Calculated properties

* gaseous Si(CF3)Cl3, name: trichloro(trifluoromethyl)silane: G0W0@ωB97X-D3(BJ)//ωB97X-D3(BJ) (remark: not checked against measurements) binding energy of occupied level 17 (counted from the highest, with levels of like energy grouped) 40.9 eV
* gaseous CF3CH=CHCF3, name: (E)-1,1,1,4,4,4-hexafluoro-2-butene: G0W0@ωB97X-D3(BJ)//ωB97X-D3(BJ) (remark: not checked against measurements) binding energy of occupied level 17 (counted from the highest, with levels of like energy grouped) 38.6 eV, binding energy of occupied level 18 (counted from the highest, with levels of like energy grouped) 41.3 eV